At the rev-vdW-DF2//r²SCAN+rVV10 level, the reaction Ru(EtCp)* + H2 → RuH* + EtCpH on amorphous SiO2 with 4.1 OH per nm², carrying the product of O-H* + Ru(EtCp)(dmpd) → O-Ru(EtCp)* + Hdmpd (1.45 nm² cell) (remark: not checked against measurements; one patch of a glass that a learned potential made; the precursor's own reaction is doubtful; the reference surface isn't in its lowest form; the reference surface relaxed to a lower form; the saddle may be that of another motion; the slab has a lower form) shows a reaction barrier from the adsorbed state of 1.35 eV and a transition-state level, with the zero of energy at the separated reactants of 1.01 eV.

At the r²SCAN+rVV10 level, the reaction H* + H* → H2(g) (recombinative desorption) at neighbouring atoms of two dimers in one row (Si-H and Si-H) on H-covered Si(001)-2×1, with one Ge atom in the nearest like top site that isn't bonded to the site (2.36 nm² cell) (remark: this method missed its lab check on barriers) shows an activation energy of 2.33 eV, a reverse reaction barrier relative to the adsorbed product state of 0.07 eV and an overall reaction barrier, maximum energy rise from any state to a subsequent state, including product desorption of 2.33 eV.

According to HSE06-D3(BJ)//r²SCAN+rVV10 with a ωB97M-V cluster correction, the etch step (*Si)2(*SiCl)SiCl + H2O(g) → (*Si)2SiCl(OH) + *SiHCl (H2O breaking the Si-Si dimer bond) on Si(100)-(2×1):Cl with one Cl per dimer atom (1.18 nm² cell) (remark: r2SCAN+rVV10 missed its lab check on barriers) has an activation energy Ea with respect to the adsorbed reactant state of 1.41 eV, a transition-state energy minus the sum of the isolated reactant energies of 1.28 eV, a backward activation energy Ea,b of 1.60 eV and an effective activation energy Ea,eff (greatest rise from any state to any later state) of 1.41 eV.

At the HSE06-D3(BJ)//r²SCAN+rVV10 level, the reaction Ge-H* + TiCl4 → Ge-TiCl3* + HCl (ligand exchange on a hydrogen-ended surface) on Ge(100)-(2×1):H, one H per surface dimer atom (1.28 nm² cell) (remark: not checked against measurements) shows an energy barrier measured from the adsorbed state of 1.28 eV, a ΔE‡ measured from the infinitely separated reactants of 0.64 eV, a reverse reaction barrier relative to the adsorbed product state of 0.35 eV and an overall reaction barrier, maximum energy rise from any state to a subsequent state, including product desorption of 1.28 eV.

According to rev-vdW-DF2//r²SCAN+rVV10, the etch step *CuBr + *Br → CuBr2(g) (the Cu is an adatom, and takes Br from the terrace) on Br-covered Cu(111) (4.6 Br atoms per nm² on the terrace) (0.88 nm² cell) (remark: not checked against measurements; the saddle may be that of another motion) has an activation energy of 0.09 eV and an activation energy of the reverse reaction, measured from the adsorbed products of 0.46 eV.

At the RPBE//r²SCAN+rVV10 level, the reaction N-SiH2(NEt2)* + N → N-SiH2(NEtCHMe)* + NH (hydrogen abstraction by a radical; following N-H* + SiH2(NEt2)2 → N-SiH2(NEt2)* + HNEt2; the grafted Si is bonded to one NH of the surface) on β-Si3N4(0001) with respective NH2 and NH surface densities of 6.0 and 6.0 nm⁻² (1.50 nm² cell) (remark: not checked against measurements) shows a reaction barrier with respect to the adsorbed initial state of 0.28 eV, an energy of the activated complex with the isolated reactants taken as zero of 0.26 eV, a reverse barrier height measured from the adsorbed product state of 0.22 eV and an effective barrier with desorption included (largest climb from any state to a later one along the reaction path) of 0.28 eV.

At the optB88-vdW//r²SCAN+rVV10 level, the reaction MoCl5 → MoCl4* + Cl* at a full inhibitor layer of acetic acid (bound by AcOH → C2H3O2* + ½ H2; 5.6 per nm²) on TiN (100), bare (1.78 nm² cell) (remark: not checked against measurements; from a constrained structure, not a true saddle; the adsorbed precursor is ionized, so this holds only at about one per cell) shows a reaction barrier from the adsorbed state of 2.36 eV.

At the r²SCAN+rVV10 level, the reaction SiH4 → SiH3* + H* (dissociative adsorption) on uncovered Rh(111) surface (0.99 nm² cell) (remark: this method missed its lab check on barriers; no saddle was found; r2SCAN+rVV10's magnetism here may be an artefact) shows a forward barrier from the beginning of the reaction path of 0.00 eV.